First-principles data

When gaseous ReO2F3⁻ (doublet, anion of: trifluorodioxorhenium) is calculated with ωB97X-D3(BJ), the Hirshfeld charge on Re is 0.69 e, the Hirshfeld atomic charge of each O is -0.38 e, the algebraically smallest Hirshfeld charge of an individual fluorine atom is -0.32 e, the max. Hirshfeld charge on one F atom is -0.29 e, the integrated spin density on the Re atom (Hirshfeld partitioning) is 0.71 and the Hirshfeld atomic spin population of each O is 0.07.

When the gas-phase electron-impact dissociative ionization MoBr(CO)2 + e⁻ → CO⁺ + MoBr(CO) + 2e⁻ is calculated with CCSD(T)//ωB97X-D3(BJ) (remark: not checked against measurements; a ground state's spin is unsure), the thermodynamic threshold energy at 0 K is 15.22 eV.

When O vacancy near the amorphous SiO2/amorphous InGaZnO4 interface (5.3 Å from interface 2 in a-InGaZnO4, coordinated by 2 In and 2 Zn) is calculated with hybrid DFT (HSE06) (remark: one site in one model), the total spin moment in charge state +2 is 0.00 Bohr magnetons and the closest Zn···In approach across the vacancy at charge state +2 is 3.61 Å.

When the gas-phase reaction Al(CH3O)Cl2 → Al(HCHO)Cl + HCl is calculated with ωB97M-V//PBE0-D3(BJ) (remark: not checked against measurements), the reaction enthalpy at 298 K is 375.7 kJ mol⁻¹.

When a W atom (bonded to 3 O at 1.98 to 2.39 Å and 7 W at 2.75 to 3.31 Å; in the electrode's outer plane that the polarization points away from) in a stack of orthorhombic Hf0.5Zr0.5O2 between W(001) electrodes with 6.0 more O per nm² is calculated with DFT (r2SCAN) (remark: one small model of the interface; the stack has a lower, rebuilt form), the Bader partial charge q of tungsten (ground state) is 1.00 e.

We ran optB88-vdW//rev-vdW-DF2 on the reaction AlH3(N(CH3)3)* → AlH3* + N(CH3)3* on Al/Ni-terminated NiAl(110) precovered with 3.7 (Cp) per nm² (A = 1.64 nm²) (remark: the same calculation in rev-vdW-DF2 missed its lab check on clean surfaces' barriers; only an estimate, as no saddle converged) and found that its energy barrier for the surface reaction from the adsorbed initial state is 0.60 eV and its transition-state energy referenced to the vapour-phase reactant is -0.40 eV.

When the model's 3 W atoms bonded to seven W and two O in the electrode in a stack of amorphous SiO2 between W(110) electrodes with 1.8 more O per nm² is calculated with PBEsol on r²SCAN geometries (remark: atoms' shifts narrowly missed their lab check; one small model of the interface; the stack has a lower, rebuilt form), the avg. W 4f ΔBE (initial state, vs. electrode-interior avg.) is 0.34 eV, the minimum W 4f initial-state CLS with respect to the average line position in the electrode interior is 0.23 eV and the highest tungsten 4f core-level binding-energy shift (initial state) from the average over the interior of the electrode is 0.49 eV.

When the CF2Br + F⁺ + 2e⁻ channel in the electron ionization of gas-phase CF3Br is calculated with B2GP-PLYP-D3(BJ)//ωB97X-D3(BJ) (remark: this method's mean absolute error is over its lab check's limit), the thermodynamic threshold energy at 0 K is 22.45 eV.

When an In atom (bonded to 5 O at 2.09 to 2.28 Å) in a-InZnO (In:Zn = 1:1) (quenched structure 2, no defects) is calculated with r²SCAN with semicore states (remark: such values missed their lab check, which had only other elements; a learned potential made the glass), the nuclear quadrupole interaction constant C_Q(¹¹⁵In) is 273 MHz.

When SiH3Cl/CoSi2(111), clean surface, Si-Co-Si trilayer termination (adsorbed without dissociation, 0.91/nm²) is calculated with rev-vdW-DF2 (remark: not checked against measurements; at best metastable, as a reacted form is lower in r2SCAN+rVV10), the adsorption energy (negative if bound) is -0.28 eV.

We ran transition-state theory on r²SCAN+rVV10 on the etch step (*O)2SiF2 + HBr(g) → (*O)SiBrF2 + *OH (HBr breaking the Si-O back bond) on α-quartz SiO2(0001) slab at a geminal hydroxyl coverage of 9.7 OH/nm² (in-plane cell area of 1.44 nm²) (remark: this method missed its lab check on barriers) and found that its log₁₀[r(1 Torr, 25 °C)/s⁻¹] for reaction from the gas phase (r per free site) is -21.9, its log₁₀[r(1 Torr, 250 °C)/s⁻¹] for reaction from the gas phase (r per free site) is -11.8, its log₁₀[r(1 Torr, 600 °C)/s⁻¹] for reaction from the gas phase (r per free site) is -6.4, its log10 of the rate constant in s⁻¹ for reaction from the adsorbed state at 25 °C is -20.1, its log10 of the rate constant in s⁻¹ for reaction from the adsorbed state at 250 °C is -6.5 and its log10 of the rate constant in s⁻¹ for reaction from the adsorbed state at 600 °C is 0.7.

We ran harmonic transition-state theory on r²SCAN+rVV10//rev-vdW-DF2 on Ni(cyclo[CCHCHCHCH])* dissociation on Si-terminated NiSi2(111) (forming Ni* + cyclo[CCHCHCHCH]*) (remark: the same calculation in rev-vdW-DF2 missed its lab check on barriers; no saddle was found on the path) and found that its lg(k_fwd/s⁻¹) at 200 °C is 5.4, its lg(k_fwd/s⁻¹) at 300 °C is 6.9, its lg(k_fwd/s⁻¹) at 400 °C is 7.9 and its log10 of the site-normalized backward rate constant in s⁻¹ at unit coverages, 300 °C is 9.2.